Computed values

With r2SCAN+U, we obtain for VO2 in P2_1/c a bulk modulus divided by modulus of rigidity of 2.13, a speed of sound (longitudinal) of 8.46 km/s, a transverse sound velocity of 4.54 km/s, an average speed of sound of 5.07 km/s, a Debye temperature of 694 K and a minimum lattice thermal conductivity κ_min of 2.1 W/mK. As measured, VO2 (phase not stated) has a Debye temperature of 750 K (150 to 300 K, calorimetric, heat capacity). With r2SCAN, we obtain for NiCo in C2/m a 450 nm reflectance of 66 %, a 550 nm reflectance of 61 %, a 633 nm reflectance of 64 % and a 650 nm reflectance of 65 %. With r2SCAN, we obtain for Mn3SrP2 in C2/m a stiffness matrix element C44 of 42.3 GPa, a stiffness matrix element C55 of 19.2 GPa, a stiffness matrix element C66 of 52.7 GPa, a stiffness matrix element C15 of 12.8 GPa, a stiffness matrix element C25 of 8.2 GPa and a stiffness matrix element C35 of 26.8 GPa. With r2SCAN, we obtain for Al6Zn3Ca2 in P-62m a mean Bader effective charge QB of Ca of 1.38 e, a mean Bader effective charge QB of Zn of -1.82 e and a mean Bader effective charge QB of Al of 0.45 e. Calculations on BaSnS2 in P21/c with HSE06 yield a calculated minimum direct band gap of 2.55 eV, a calculated band gap with SOC of 2.36 eV and a calculated smallest same-k valence-to-conduction gap with SOC of 2.53 eV. Experiment gives it a band gap of 2.4 eV (monoclinic). With r2SCAN, we obtain for GaF2 in C2/c a me* (12° from a*) of 0.56 m_0, an electron effective mass me* at 12° from c of 0.59 m_0 and an electron effective mass along the b axis of 0.60 m_0. Calculations on HgCu2SiTeS3 in Cm with r2SCAN shifted to the HSE06 gap yield a refractive index in the long-wavelength limit of 2.90, an electronic contribution to the dielectric constant of 8.40, a real part of the complex refractive index at 589 nm of 3.17, a Δn (long-wavelength limit) of 0.204, a Δn at 589 nm of 0.237 and a direct absorption onset at α = 1 μm⁻¹ of 1.30 eV. With r2SCAN+rVV10, we obtain for C11H11F3N2O3S in P-1 a per-atom electron population of the occupied N(2p) states of 3.5, an occupied N 2p band centre relative to the VBM of -4.28 eV, a per-atom electron population of the occupied S(3p) states of 1.4, an occupied S 3p band centre relative to the VBM of -7.75 eV, a per-atom electron population of the occupied F(2p) states of 5.1 and an occupied F 2p band centre relative to the VBM of -7.01 eV. Calculations on Pd5Se2 in C2/c with r2SCAN yield a mean Bader atomic volume of palladium of 16.3 Å3 and a mean Bader atomic volume of selenium of 16.7 Å3. With r2SCAN+rVV10 shifted to the HSE06 gap, we obtain for CaH4I2O10·4H2O in C2/c a refractive index in the long-wavelength limit of 1.71, an electronic contribution to the dielectric constant of 2.92, a real part of the complex refractive index at 589 nm of 1.73, a Δn (long-wavelength limit) of 0.069, a Δn at 589 nm of 0.076 and a Vd of 40. With r2SCAN+U, we obtain for Fr3CeF7 in Cm an E_f of -3.45 eV per atom. Calculations on CaY3Co in C2/m with r2SCAN yield a Vzz at the Ca nucleus of 1.99 ×10²¹ V/m², an EFG asymmetry parameter η at the Ca site of 0.22, a Ca NQCC (absolute value) of 1.97 MHz, a highest pure quadrupole resonance frequency of calcium of 0.420 MHz, a Vzz at the Co nucleus of 2.86 ×10²¹ V/m² and an EFG asymmetry parameter η at the Co site of 0.71. With r2SCAN, we obtain for Ir4Cu3O12 in Im-3 a density of 9.55 g/cc. Calculations on Sn3NiLa in Cmmm with r2SCAN yield a stiffness matrix element C11 of 142 GPa, a stiffness matrix element C12 of 48.4 GPa, a stiffness matrix element C13 of 40.8 GPa, a stiffness matrix element C22 of 180 GPa, a stiffness matrix element C23 of 42.3 GPa and a stiffness matrix element C33 of 125 GPa. With r2SCAN, we obtain for Rb2PaB2O6 in R-3m an electron effective mass m* of 2.00 m_0. With HSE06, we obtain for C32H28Ag2F2N2O4 in P-1 a calculated energy band gap of 3.63 eV.